| Crystal | System | Functional | Remark | Result |
|---|---|---|---|---|
| OH-terminated amorphous SiO2 (4.1 OH nm⁻²) | reaction [C8H11O2Si]* + Ru(tmm)(CO)3 → [C8H11O2Si]Ru(tmm)(CO)2* + CO (Ru(tmm)(CO)3 = tricarbonyl(trimethylenemethane)ruthenium) at a full inhibitor layer of trimethoxy(phenyl)silane (bound by SiPh(OMe)3 + H* → SiC8H11O2* + CH4O; 2.1 per nm²), 1.45 nm² cell, gas at 10 Pa | transition-state theory on ωB97M-V//r²SCAN+rVV10 | not checked against measurements; an unconfirmed saddle; one patch of a glass that a learned potential made; the slab has a lower form; with estimated vibrations | log₁₀ of the net reaction rate per surface site (s⁻¹) at 150 °C, side reactions ignored -13.2; log₁₀ of the net reaction rate per surface site (s⁻¹) at 250 °C, side reactions ignored -11.0; log₁₀ of the net reaction rate per surface site (s⁻¹) at 350 °C, side reactions ignored -9.5 |
| non-crystalline Si3N4 with 4.3 surface NH2 and 4.3 surface NH per square nanometer | reaction N-H* + AlMe3 → N-AlMe2* + CH4 (AlMe3 = trimethylaluminium), 1.16 nm² cell, gas at 10 Pa | transition-state theory on HSE06-D3(BJ)//r²SCAN+rVV10 | r2SCAN+rVV10 missed its lab check on sticking probabilities; its edge-sharing tetrahedra may be unusually reactive; one patch of a glass that a learned potential made; the slab has a lower form | log₁₀ of the net reaction rate per surface site (s⁻¹) at 150 °C, side reactions ignored 0.7; log₁₀ of the net reaction rate per surface site (s⁻¹) at 250 °C, side reactions ignored 2.9; log₁₀ of the net reaction rate per surface site (s⁻¹) at 350 °C, side reactions ignored 3.4; log₁₀ of the net reaction rate per surface site (s⁻¹) at 450 °C, side reactions ignored 2.7 |
| OH-terminated amorphous HfO2 (6.7 OH nm⁻²) | reaction O-H* + HfCp(NMe2)3 → O-Hf(NMe2)3* + CpH (HfCp(NMe2)3 = (cyclopentadienyl)tris(dimethylamido)hafnium), 1.19 nm² cell, gas at 10 Pa | transition-state theory on ωB97M-V//r²SCAN+rVV10 | r2SCAN+rVV10 missed its lab check on sticking probabilities; a higher saddle may lie on the way; crowded by its periodic images; includes a rearrangement of the surface; one patch of a glass that a learned potential made; other bonds change too; with estimated vibrations | log₁₀ of the net reaction rate per surface site (s⁻¹) at 150 °C, side reactions ignored -5.0; log₁₀ of the net reaction rate per surface site (s⁻¹) at 250 °C, side reactions ignored -4.0; log₁₀ of the net reaction rate per surface site (s⁻¹) at 350 °C, side reactions ignored -4.5; log₁₀ of the net reaction rate per surface site (s⁻¹) at 450 °C, side reactions ignored -4.9 |
| a-Al2O3 with 7.2 OH groups per nm² after chemisorption of Ru(DMBD)(CO)3 as Ru(DMBD)(CO)2* with loss of CO | reaction Ru(dmbd)(CO)2* + H2 → Ru(dmbd)(CO)(H2)* + CO (with the co-reactant's H-H bond parted), 1.11 nm² cell, gas at 10 Pa | transition-state theory on optB88-vdW//r²SCAN+rVV10 | not checked against measurements; one patch of a glass that a learned potential made; the slab has a lower form; with estimated vibrations | log₁₀ of the net reaction rate per surface site (s⁻¹) at 150 °C, side reactions ignored -17.0; log₁₀ of the net reaction rate per surface site (s⁻¹) at 250 °C, side reactions ignored -13.3; log₁₀ of the net reaction rate per surface site (s⁻¹) at 350 °C, side reactions ignored -10.7; log₁₀ of the net reaction rate per surface site (s⁻¹) at 450 °C, side reactions ignored -8.9 |
| clean Ru(0001) | reaction [C4H9S]* + AlMe3 → Me* + [C4H9S]AlMe2* (AlMe3 = trimethylaluminium) at a full inhibitor layer of butanethiol (bound by BuSH → C4H9S* + ½ H2; 5.7 per nm²), less one molecule per cell,, 1.57 nm² cell, gas at 10 Pa | transition-state theory on r²SCAN+rVV10 | not checked against measurements; from a constrained structure, not a true saddle; the product can fall back, so it assumes a further step that takes 1 s; the separated products may be too high; the top may be a constrained point on the way into the layer; with estimated vibrations | log₁₀ of the net reaction rate per surface site (s⁻¹) at 150 °C, side reactions ignored -2.3; log₁₀ of the net reaction rate per surface site (s⁻¹) at 250 °C, side reactions ignored -4.6; log₁₀ of the net reaction rate per surface site (s⁻¹) at 350 °C, side reactions ignored -6.1 |